amorphous SiO2 with 4.1 OH/nm², band of the Si-O stretch of OH bonded to Si (mixed with the motion of the slab's own bonds; the lower in wavenumber of 2 such; 4 modes per cell) at the reacting site before the step O-H* + Si(nPr)(OMe)3 → O-Si(OMe)3* + C3H8, lateral cell size 1.5 nm² by r2SCAN+rVV10 (remark: one small patch, and a learned potential made the glass) → avg. bond length (stretching bonds) 1.621 Å, axial component of the bond's Cartesian interatomic force constant 27.8 eV/Å², assigned motion's contribution to the vibrational band 73 %